Relaxed structures from a DFT study of Ni on Ga's site in GaP (F-43m)

They can include metastable forms and reference structures, such as a clean host or a free molecule. Learned potentials proposed many of the starting structures, and made any amorphous part.

A periodic cell (Ga127NiP128, net moment 1 μB), relaxed in r2SCAN:
256
Lattice="-10.9039 10.9039 10.9039 10.9039 -10.9039 10.9039 10.9039 10.9039 -10.9039" pbc="T T T"
Ga 10.903 8.177 -8.178
Ga 8.177 10.904 -8.178
P 6.815 6.815 -6.816
P 12.266 6.814 -6.814
P 9.542 9.541 -6.814
P 6.813 12.267 -6.814
Ga 8.177 8.177 -5.452
Ga 5.45 10.904 -5.45
P 12.266 4.089 -4.09
P 4.089 6.814 -4.089
P 9.542 6.814 -4.09
P 6.814 9.541 -4.089
P 4.085 12.268 -4.086
Ga 16.354 2.727 -2.726
Ga 8.18 5.448 -2.73
Ga 2.725 5.453 -2.726
Ga 13.63 5.452 -2.726
Ga 5.451 8.178 -2.726
Ga 10.905 8.178 -2.725
Ga 2.72 10.904 -2.72
Ga 8.178 10.904 -2.726
Ga 5.451 13.631 -2.726
Ga 2.725 16.356 -2.726
P 1.365 1.364 -1.365
P 6.815 1.363 -1.363
P 12.265 1.364 -1.364
P 17.717 1.363 -1.363
P 4.088 4.089 -1.364
P 9.542 4.088 -1.364
P 14.993 4.091 -1.362
P 1.361 6.817 -1.361
P 6.814 6.812 -1.366
P 12.269 6.817 -1.362
P 4.087 9.541 -1.362
P 9.541 9.541 -1.363
P 1.353 12.266 -1.353
P 6.815 12.268 -1.364
P 4.087 14.992 -1.362
P 1.361 17.717 -1.362
Ga 0 -0.001 -0.001
Ga 5.451 0.001 0
Ga 10.903 0 -0.001
Ga 2.725 2.727 0
Ga 8.177 2.726 0
Ga 13.63 2.727 -0.001
Ga -0.003 5.456 0.003
Ga 5.451 5.452 0
Ga 10.905 5.453 0
Ga 2.722 8.181 0.002
Ga 8.178 8.177 -0.001
Ga -0.022 10.911 0.022
Ga 5.451 10.906 0
Ga 2.722 13.629 0.001
Ga -0.002 16.35 0.002
Ga 2.725 19.08 0
P 1.363 -1.363 1.363
P 6.813 -1.364 1.363
P 12.267 -1.363 1.362
P 17.717 -1.363 1.362
P -1.363 1.363 1.363
P 4.088 1.364 1.364
P 9.542 1.365 1.363
P 14.992 1.363 1.362
P 1.36 4.091 1.364
P 6.814 4.09 1.363
P 12.271 4.094 1.363
P -1.367 6.822 1.366
P 4.087 6.817 1.364
P 9.541 6.815 1.363
P 1.357 9.544 1.366
P 6.814 9.541 1.362
P -1.43 12.188 1.431
P 4.088 12.267 1.363
P 1.35 14.981 1.366
P -1.364 17.717 1.364
P 4.084 17.715 1.364
Ga 5.449 -2.728 2.726
Ga 10.905 -2.727 2.725
Ga 16.355 -2.727 2.726
Ga 2.725 0 2.727
Ga 8.177 0.001 2.726
Ga 13.629 0.001 2.726
Ga -0.001 2.727 2.728
Ga 5.449 2.729 2.726
Ga 10.906 2.729 2.726
Ga 16.355 2.727 2.725
Ga -2.727 5.456 2.727
Ga 2.718 5.46 2.726
Ga 8.178 5.453 2.726
Ga 13.638 5.46 2.727
Ga -0.026 8.204 2.733
Ga 5.451 8.179 2.727
Ga 10.904 8.179 2.726
Ni -2.746 10.926 2.746
Ga 2.722 10.905 2.726
Ga 8.178 10.905 2.726
Ga -0.027 13.598 2.715
Ga 5.451 13.63 2.726
Ga 2.718 16.348 2.727
Ga -2.726 16.351 2.726
P -1.435 9.613 4.015
P 6.814 -4.089 4.089
P 4.088 -1.363 4.089
P 9.541 -1.363 4.089
P 14.992 -1.362 4.089
P 1.363 1.363 4.09
P 6.813 1.365 4.089
P 12.267 1.364 4.089
P -1.364 4.09 4.089
P 4.084 4.094 4.09
P 9.541 4.09 4.089
P 14.994 4.091 4.089
P -4.088 6.821 4.087
P 1.35 6.827 4.087
P 6.814 6.815 4.09
P 12.267 6.816 4.09
P 4.087 9.542 4.089
P 9.54 9.54 4.09
P -4.05 12.222 4.05
P 1.357 12.266 4.087
P 6.814 12.269 4.09
P -1.364 14.986 4.085
P 4.087 14.992 4.09
Ga -5.45 5.456 5.449
Ga -2.717 8.206 5.421
Ga -5.437 10.904 5.437
Ga -0.028 10.895 5.421
Ga -2.728 13.612 5.435
Ga 2.722 13.628 5.449
Ga -0.002 16.351 5.449
Ga 5.45 -5.451 5.453
Ga 10.903 -5.452 5.452
Ga 2.726 -2.726 5.453
Ga 8.176 -2.725 5.453
Ga 13.63 -2.726 5.452
Ga 0.002 0 5.455
Ga 5.452 0 5.453
Ga 10.903 0.002 5.452
Ga -2.726 2.727 5.452
Ga 2.725 2.727 5.453
Ga 8.178 2.726 5.453
Ga 13.629 2.727 5.453
Ga -0.002 5.457 5.451
Ga 5.45 5.453 5.453
Ga 10.904 5.452 5.453
Ga 2.721 8.18 5.451
Ga 8.177 8.176 5.455
Ga 5.451 10.904 5.452
Ga -5.45 16.353 5.45
P 6.814 -6.81 6.819
P 12.267 -6.815 6.815
P 4.09 -4.087 6.818
P 9.54 -4.087 6.816
P 1.368 -1.362 6.82
P 6.815 -1.362 6.816
P 12.265 -1.362 6.816
P -1.363 1.363 6.815
P 4.09 1.364 6.817
P 9.54 1.363 6.816
P -4.09 4.091 6.813
P 1.361 4.092 6.814
P 6.814 4.088 6.817
P 12.265 4.088 6.817
P -6.815 6.815 6.814
P -1.367 6.828 6.802
P 4.086 6.816 6.814
P 9.539 6.81 6.82
P -4.087 9.541 6.81
P 1.349 9.544 6.802
P 6.814 9.541 6.816
P -6.81 12.267 6.81
P -1.364 12.264 6.81
P 4.087 12.268 6.814
P -4.089 14.986 6.808
Ga 10.903 -8.177 8.178
Ga 8.178 -5.445 8.185
Ga 5.453 -2.724 8.183
Ga 10.901 -2.723 8.181
Ga 2.734 0.001 8.186
Ga 8.177 0.001 8.182
Ga 0 2.727 8.178
Ga 5.454 2.724 8.182
Ga 10.902 2.725 8.182
Ga 8.177 5.443 8.187
Ga -2.727 5.46 8.17
Ga 2.725 5.452 8.178
Ga -5.451 8.179 8.175
Ga -0.002 8.18 8.172
Ga 5.45 8.177 8.178
Ga 10.903 8.176 8.179
Ga -8.175 10.902 8.174
Ga -2.727 10.904 8.174
Ga 2.717 10.905 8.17
Ga 8.177 10.904 8.178
Ga -5.451 13.629 8.176
Ga -0.002 13.628 8.174
P 9.54 -6.813 9.543
P 9.539 -1.36 9.547
P 1.364 1.364 9.542
P 6.816 1.361 9.547
P -1.364 4.094 9.536
P 4.089 4.088 9.541
P -4.09 6.816 9.54
P 1.361 6.817 9.538
P 6.814 6.814 9.542
P -6.815 9.54 9.541
P -1.364 9.542 9.539
P 4.083 9.541 9.536
P 9.54 9.541 9.541
P 6.816 -4.077 9.553
P 4.102 -1.36 9.555
P 9.538 4.076 9.554
Ga 8.176 -8.177 10.905
Ga 5.453 -5.447 10.906
Ga 2.731 -2.724 10.906
Ga 8.171 -2.7 10.928
Ga 0.001 0 10.905
Ga 5.483 -0.009 10.932
Ga -2.727 2.729 10.901
Ga 2.729 2.724 10.905
Ga 8.189 2.693 10.932
Ga 5.455 5.447 10.906
Ga -5.454 5.452 10.903
Ga 0 5.453 10.902
Ga -2.726 8.179 10.903
Ga 2.725 8.177 10.902
Ga 8.178 8.177 10.905
Ga 5.448 10.904 10.901
P 6.815 -6.814 12.267
P 4.102 -4.076 12.27
P 1.364 -1.362 12.268
P 6.89 -1.292 12.337
P -1.364 1.365 12.266
P 4.094 1.36 12.268
P -4.089 4.09 12.266
P 1.363 4.088 12.266
P 6.818 4.082 12.268
P -1.363 6.815 12.267
P 4.09 6.814 12.266
Ga 5.483 -2.698 13.62
Ga 2.73 0 13.631
Ga 0 2.726 13.63
Ga 5.468 2.708 13.632
Ga 2.73 5.447 13.627
Ga -2.727 5.453 13.63
P 4.094 -1.363 14.991
P 1.363 1.363 14.993
P -1.364 4.09 14.993
P 4.095 4.082 14.993
P 1.365 6.812 14.993
Ga 2.729 -2.725 16.354
Ga 0 0.001 16.356
Ga -2.727 2.729 16.358
Ga 2.727 2.724 16.355
P 1.363 -1.364 17.718
P -1.364 1.364 17.72

A periodic cell (Ga127NiP128, net moment 3 μB), relaxed in HSE06:
256
Lattice="-10.9302 10.9302 10.9302 10.9302 -10.9302 10.9302 10.9302 10.9302 -10.9302" pbc="T T T"
Ga 10.93 8.197 -8.197
Ga 8.197 10.93 -8.197
P 6.83 6.831 -6.831
P 12.295 6.829 -6.83
P 9.564 9.564 -6.831
P 6.83 12.297 -6.832
Ga 5.465 5.463 -5.464
Ga 10.928 5.462 -5.463
Ga 16.394 5.464 -5.465
Ga 8.197 8.197 -5.465
P 6.832 4.096 -4.098
P 4.099 6.831 -4.099
P 9.563 6.831 -4.098
P 15.025 6.828 -4.098
P 6.83 9.564 -4.1
P 4.098 12.297 -4.099
Ga 16.394 2.732 -2.733
Ga 2.738 5.459 -2.733
Ga 8.197 5.463 -2.732
Ga 13.656 5.459 -2.731
Ga 5.465 8.197 -2.732
Ga 10.93 8.197 -2.732
Ga 2.732 10.93 -2.732
Ga 8.197 10.93 -2.732
Ga 5.465 13.663 -2.732
Ga 2.738 16.401 -2.731
P 1.366 1.366 -1.366
P 12.293 1.366 -1.367
P 17.761 1.367 -1.365
P 4.108 4.089 -1.368
P 9.563 4.097 -1.367
P 15.028 4.098 -1.366
P 1.37 6.828 -1.366
P 6.831 6.831 -1.366
P 12.295 6.831 -1.365
P 4.098 9.564 -1.366
P 9.564 9.564 -1.365
P 1.366 12.297 -1.366
P 6.83 12.296 -1.365
P 4.099 15.03 -1.365
P 1.366 17.762 -1.365
Ga 0 0 0
Ga 16.395 0 0
Ga 2.736 2.731 -0.002
Ga 8.197 2.715 -0.018
Ga 13.66 2.732 -0.001
Ga 0 5.464 0
Ga 5.466 5.462 -0.002
Ga 10.929 5.463 0
Ga 2.733 8.197 0.001
Ga 8.197 8.197 0
Ga -0.001 10.93 0.001
Ga 5.462 10.93 0.002
Ga 2.731 13.663 0.001
Ga 0 16.395 0.001
P 1.366 -1.367 1.366
P 6.832 -1.365 1.364
P 17.761 -1.367 1.367
P -1.367 1.367 1.367
P 4.108 1.364 1.357
P 9.562 1.366 1.364
P 15.028 1.367 1.366
P 1.368 4.098 1.365
P 6.833 4.089 1.357
P 12.296 4.099 1.367
P -1.366 6.832 1.367
P 4.1 6.829 1.365
P 9.564 6.831 1.366
P 1.365 9.563 1.367
P 6.83 9.564 1.367
P -1.367 12.296 1.367
P 4.094 12.296 1.37
P 1.365 15.028 1.369
P -1.367 17.758 1.37
Ga 5.465 -2.732 2.731
Ga 10.928 -2.731 2.729
Ga 16.394 -2.733 2.732
Ga 2.738 -0.001 2.727
Ga 8.197 0 2.731
Ga 13.656 0.001 2.727
Ga 0 2.733 2.732
Ga 5.466 2.731 2.729
Ga 10.929 2.732 2.731
Ga 16.394 2.734 2.733
Ga -2.732 5.471 2.739
Ga 2.732 5.465 2.732
Ga 8.198 5.459 2.727
Ga 13.663 5.465 2.733
Ga -0.001 8.199 2.735
Ga 5.464 8.197 2.732
Ga 10.931 8.197 2.733
Ga -2.733 10.93 2.735
Ga 2.726 10.929 2.739
Ga 8.197 10.93 2.733
Ga -0.002 13.661 2.737
Ga 5.464 13.663 2.733
Ga -2.734 16.389 2.739
Ga 2.732 16.395 2.733
P 6.83 -4.098 4.098
P 12.295 -4.098 4.097
P 4.099 -1.367 4.098
P 9.563 -1.366 4.099
P 15.025 -1.366 4.095
P 1.37 1.366 4.095
P 6.831 1.366 4.099
P 12.295 1.367 4.099
P -1.366 4.099 4.099
P 4.1 4.098 4.097
P 9.564 4.098 4.099
P 15.03 4.101 4.1
P -4.097 6.841 4.109
P 1.366 6.831 4.099
P 6.831 6.828 4.095
P 12.298 6.833 4.1
P -1.368 9.565 4.102
P 4.098 9.563 4.1
P 9.563 9.564 4.099
P -4.098 12.296 4.102
P 1.356 12.294 4.109
P 6.831 12.297 4.099
P -1.369 15.019 4.109
P 4.096 15.028 4.1
Ga 10.93 -5.464 5.464
Ga 2.731 -2.733 5.465
Ga 8.197 -2.732 5.465
Ga 13.662 -2.733 5.464
Ga 0.002 0 5.463
Ga 5.465 0 5.465
Ga 10.93 0 5.465
Ga 16.393 0 5.463
Ga -2.733 2.733 5.465
Ga 2.733 2.733 5.464
Ga 8.197 2.732 5.465
Ga 13.663 2.734 5.465
Ga -5.464 5.469 5.467
Ga -0.001 5.467 5.466
Ga 5.464 5.465 5.464
Ga 10.931 5.466 5.465
Ga -2.734 8.216 5.483
Ga 2.73 8.198 5.466
Ga 8.197 8.196 5.463
Ga -5.448 10.93 5.483
Ga -0.019 10.932 5.483
Ga 5.464 10.931 5.466
Ga -2.732 13.645 5.484
Ga 2.728 13.661 5.467
P 6.831 -6.831 6.831
P 12.297 -6.832 6.831
P 9.564 -4.099 6.831
P 1.366 -1.366 6.831
P 6.83 -1.367 6.832
P 12.296 -1.367 6.832
P -1.366 1.366 6.831
P 4.098 1.367 6.832
P 9.564 1.367 6.832
P -4.099 4.099 6.832
P 1.365 4.099 6.831
P 6.83 4.099 6.832
P 12.3 4.103 6.832
P -6.822 6.841 6.834
P -1.368 6.834 6.832
P 4.098 6.832 6.831
P 9.563 6.831 6.831
P 1.363 9.565 6.832
P 6.831 9.563 6.831
P -6.83 12.296 6.833
P 4.098 12.296 6.832
P 1.356 15.019 6.834
P -4.052 9.612 6.879
P -1.415 12.248 6.88
Ga 10.93 -8.198 8.198
Ga 8.197 -5.465 8.198
Ga 5.463 -2.735 8.198
Ga 10.932 -2.735 8.198
Ga 2.732 0 8.198
Ga 8.197 0 8.198
Ga -0.001 2.733 8.198
Ga 5.462 2.735 8.198
Ga 10.932 2.735 8.198
Ga -2.733 5.467 8.198
Ga 2.726 5.471 8.197
Ga 8.197 5.465 8.198
Ga -5.448 8.216 8.197
Ga -0.018 8.216 8.198
Ga 5.464 8.198 8.198
Ga 10.93 8.198 8.198
Ga -8.196 10.93 8.198
Ni -2.733 10.93 8.198
Ga 2.73 10.93 8.198
Ga 8.197 10.93 8.198
Ga -5.448 13.645 8.198
Ga -0.019 13.645 8.197
P -1.415 9.612 9.517
P -4.051 12.249 9.516
P 9.563 -6.831 9.564
P 6.831 -4.099 9.564
P 4.098 -1.367 9.564
P 9.564 -1.367 9.564
P 1.366 1.366 9.564
P 6.83 1.367 9.564
P -1.367 4.099 9.564
P 4.094 4.103 9.564
P 9.564 4.099 9.564
P -4.099 6.834 9.563
P 1.356 6.842 9.562
P 6.831 6.831 9.565
P -6.83 9.565 9.563
P 4.098 9.564 9.564
P 9.563 9.563 9.565
Ga 8.197 -8.196 10.932
Ga 5.464 -5.464 10.931
Ga 2.733 -2.733 10.931
Ga 8.197 -2.733 10.931
Ga 0.002 0 10.933
Ga 5.465 0 10.931
Ga -2.733 2.733 10.93
Ga 2.731 2.734 10.931
Ga 8.197 2.732 10.931
Ga -5.465 5.467 10.93
Ga -0.002 5.469 10.929
Ga 5.463 5.466 10.931
Ga -8.196 8.198 10.93
Ga -2.733 8.216 10.912
Ga 2.728 8.199 10.929
Ga 8.197 8.195 10.933
Ga -5.448 10.931 10.912
Ga -0.018 10.93 10.913
P 6.831 -6.828 12.301
P 4.1 -4.098 12.299
P 1.37 -1.366 12.301
P 6.831 -1.366 12.297
P -1.367 1.366 12.297
P 4.099 1.367 12.297
P -4.1 4.1 12.296
P 1.364 4.101 12.295
P 6.83 4.098 12.297
P -6.832 6.831 12.297
P -1.369 6.842 12.287
P 4.096 6.833 12.295
P 1.356 9.566 12.287
Ga 5.466 -2.731 13.666
Ga 2.738 0.001 13.669
Ga 0 2.734 13.662
Ga 5.465 2.732 13.665
Ga -2.734 5.471 13.657
Ga 2.732 5.466 13.663
P 4.108 -1.364 15.039
P 1.366 1.367 15.03
P -1.367 4.103 15.025
P 4.098 4.099 15.029
Ga 2.735 -2.731 16.397
Ga 0 0 16.396
Ga -2.733 2.735 16.393
Ga 2.734 2.732 16.396
P 1.366 -1.366 17.762
P -1.367 1.367 17.761

A periodic cell (Ga127NiP128, charge -1, net moment 2 μB), relaxed in HSE06:
256
Lattice="-10.9302 10.9302 10.9302 10.9302 -10.9302 10.9302 10.9302 10.9302 -10.9302" pbc="T T T"
Ga 10.93 8.201 -8.2
Ga 8.196 10.93 -8.198
P 6.829 6.829 -6.83
P 12.299 6.837 -6.834
P 9.562 9.564 -6.831
Ga 8.197 8.194 -5.464
P 12.314 4.117 -4.103
P 4.1 6.827 -4.099
P 9.563 6.828 -4.099
P 6.83 9.563 -4.099
P 4.096 17.76 -4.095
Ga 16.391 2.732 -2.733
Ga 2.74 5.456 -2.729
Ga 8.199 5.451 -2.734
Ga 13.671 5.474 -2.735
Ga 5.466 8.193 -2.731
Ga 10.929 8.194 -2.733
Ga 2.732 10.929 -2.733
Ga 8.198 10.929 -2.734
Ga 5.465 13.665 -2.735
P 1.369 1.366 -1.366
P 17.76 1.367 -1.365
P 4.109 4.088 -1.371
P 9.561 4.083 -1.372
P 15.026 4.098 -1.365
P 1.369 6.828 -1.367
P 6.832 6.826 -1.368
P 12.295 6.829 -1.365
P 4.098 9.562 -1.366
P 9.564 9.563 -1.365
P 1.365 12.295 -1.366
P 6.834 12.298 -1.369
P 4.098 15.029 -1.368
Ga 0.002 0.003 -0.001
Ga 5.476 0.012 -0.012
Ga 2.738 2.733 0.001
Ga 8.169 2.691 -0.036
Ga 13.65 2.724 -0.008
Ga -0.001 5.467 0.004
Ga 5.465 5.457 0
Ga 10.92 5.452 -0.008
Ga 16.392 5.464 0.001
Ga 2.73 8.196 0.003
Ga 8.196 8.193 -0.001
Ga 13.661 8.195 0.001
Ga -0.001 10.931 0.004
Ga 5.469 10.93 -0.005
Ga 2.734 13.664 -0.003
P 1.365 -1.365 1.366
P 17.759 -1.366 1.366
P -1.367 1.367 1.367
P 4.096 1.363 1.368
P 9.559 1.362 1.356
P 15.024 1.367 1.364
P 1.366 4.099 1.367
P 6.835 4.088 1.355
P 12.293 4.096 1.364
P -1.367 6.834 1.37
P 4.099 6.829 1.366
P 9.564 6.827 1.364
P 1.365 9.563 1.369
P 6.831 9.562 1.366
P -1.367 12.297 1.369
P 4.106 12.297 1.359
P 1.369 15.032 1.361
Ga 5.468 -2.729 2.73
Ga 16.393 -2.735 2.734
Ga 2.732 0.004 2.733
Ga 8.195 -0.002 2.721
Ga 13.653 -0.003 2.724
Ga -0.002 2.736 2.735
Ga 5.463 2.733 2.726
Ga 10.921 2.724 2.722
Ga 16.391 2.732 2.731
Ga -2.737 5.474 2.742
Ga 2.729 5.468 2.736
Ga 8.193 5.456 2.724
Ga 13.659 5.462 2.729
Ga -0.01 8.206 2.745
Ga 5.462 8.196 2.734
Ga 10.929 8.194 2.731
Ga -2.732 10.932 2.746
Ga 2.74 10.933 2.724
Ga 8.197 10.929 2.732
Ga 0.004 13.668 2.731
Ga 5.468 13.664 2.73
Ga 2.735 16.398 2.73
P 6.832 -4.099 4.099
P 12.296 -4.099 4.098
P 4.098 -1.364 4.099
P 9.563 -1.366 4.095
P 15.025 -1.366 4.096
P 1.363 1.367 4.101
P 6.831 1.366 4.095
P 12.293 1.366 4.095
P 17.76 1.367 4.099
P -1.367 4.102 4.101
P 4.098 4.099 4.098
P 9.563 4.096 4.095
P 15.028 4.1 4.099
P -4.095 6.843 4.11
P 1.362 6.834 4.102
P 6.831 6.828 4.096
P 12.296 6.831 4.099
P -1.369 9.569 4.114
P 4.096 9.563 4.1
P 9.564 9.563 4.099
P -4.094 12.294 4.115
P 1.383 12.301 4.081
P 6.831 12.295 4.099
P -1.363 15.046 4.082
P 4.104 15.032 4.096
Ga 5.468 -5.463 5.464
Ga 10.933 -5.467 5.466
Ga 2.734 -2.729 5.464
Ga 8.2 -2.731 5.463
Ga 13.664 -2.736 5.465
Ga -0.002 0.001 5.466
Ga 5.465 0.003 5.463
Ga 10.929 -0.002 5.462
Ga 16.393 -0.001 5.463
Ga -2.735 2.736 5.466
Ga 2.73 2.736 5.466
Ga 8.195 2.732 5.462
Ga 13.66 2.731 5.462
Ga -5.467 5.472 5.465
Ga -0.01 5.476 5.474
Ga 5.461 5.467 5.466
Ga 10.928 5.463 5.462
Ga -2.761 8.234 5.507
Ga 2.719 8.206 5.474
Ga 8.195 8.196 5.463
Ga -5.43 10.902 5.507
Ga 5.461 10.931 5.466
Ga 0.004 10.961 5.461
Ga -2.702 13.666 5.462
Ga 2.734 13.668 5.46
Ga -5.457 16.383 5.474
Ga 0.004 16.397 5.46
P 6.831 -6.832 6.833
P 12.299 -6.834 6.832
P 4.106 -4.091 6.831
P 9.564 -4.099 6.832
P 1.365 -1.366 6.833
P 6.834 -1.363 6.83
P 12.296 -1.368 6.831
P -1.367 1.368 6.832
P 4.097 1.367 6.832
P 9.563 1.366 6.83
P 15.028 1.366 6.831
P -4.1 4.102 6.832
P 1.363 4.102 6.832
P 6.829 4.099 6.831
P 12.293 4.096 6.83
P -1.371 6.842 6.836
P 4.094 6.834 6.831
P 9.563 6.831 6.831
P 1.351 9.569 6.833
P 6.829 9.563 6.831
P -6.822 12.293 6.836
P -1.337 12.324 6.804
P 4.095 12.297 6.831
P -4.094 15.013 6.834
P -4.067 9.597 6.915
Ni -2.68 10.987 8.141
Ga 10.933 -8.198 8.2
Ga 8.197 -5.465 8.199
Ga 5.469 -2.728 8.198
Ga 10.931 -2.734 8.199
Ga 2.732 0 8.199
Ga 8.198 0.001 8.199
Ga -0.001 2.736 8.2
Ga 5.462 2.734 8.199
Ga 10.928 2.731 8.197
Ga -2.735 5.477 8.2
Ga 2.723 5.474 8.201
Ga 8.196 5.465 8.198
Ga 13.662 5.465 8.194
Ga -5.454 8.21 8.185
Ga -0.042 8.235 8.226
Ga 5.46 8.199 8.199
Ga 10.932 8.199 8.195
Ga -8.187 10.928 8.2
Ga 2.718 10.932 8.196
Ga 8.196 10.932 8.197
Ga -5.43 13.621 8.226
Ga 0.004 13.667 8.167
P -1.45 9.6 9.528
P -4.067 12.213 9.531
P 9.564 -6.831 9.565
P 6.831 -4.098 9.566
P 4.098 -1.366 9.566
P 9.564 -1.367 9.565
P 1.366 1.367 9.565
P 6.83 1.367 9.565
P -1.367 4.102 9.564
P 4.094 4.102 9.564
P 9.562 4.098 9.564
P -4.104 6.833 9.568
P 1.354 6.843 9.559
P 6.829 6.832 9.564
P 12.295 6.831 9.562
P -6.831 9.559 9.569
P 4.093 9.565 9.563
P 9.564 9.567 9.561
P 1.351 12.295 9.559
Ga 8.195 -8.196 10.932
Ga 8.196 -2.731 10.935
Ga 0.001 -0.001 10.932
Ga 5.466 -0.001 10.935
Ga -2.73 2.735 10.929
Ga 2.734 2.732 10.934
Ga 8.197 2.732 10.934
Ga -5.462 5.468 10.927
Ga -0.001 5.472 10.931
Ga 5.463 5.464 10.933
Ga 10.93 5.467 10.927
Ga -8.196 8.201 10.927
Ga -2.721 8.212 10.916
Ga 2.724 8.198 10.93
Ga 8.196 8.202 10.926
Ga -0.042 10.902 10.894
Ga 5.46 10.929 10.929
P 6.831 -6.828 12.301
P 4.099 -4.098 12.299
P 1.369 -1.366 12.3
P 6.832 -1.365 12.302
P -1.366 1.366 12.297
P 4.1 1.367 12.301
P -4.098 4.099 12.296
P 1.366 4.1 12.297
P 6.829 4.098 12.299
P -6.831 6.832 12.296
P -1.371 6.831 12.297
P 4.096 6.832 12.296
P 9.564 6.839 12.289
P -4.104 9.56 12.295
P 1.354 9.569 12.285
Ga 5.465 -2.732 13.671
Ga 2.74 -0.003 13.672
Ga 0.003 2.732 13.665
Ga 5.473 2.723 13.676
Ga -2.73 5.466 13.662
Ga 2.735 5.462 13.666
Ga 8.2 5.473 13.655
Ga -0.001 8.197 13.656
P 4.109 -1.362 15.04
P 1.369 1.366 15.032
P -1.366 4.097 15.031
P 4.101 4.096 15.032
Ga 2.738 -2.734 16.395
Ga 0.003 -0.002 16.396
Ga -2.733 2.732 16.396
Ga 2.743 2.724 16.404
P 1.369 -1.366 17.762
P -1.366 1.366 17.762
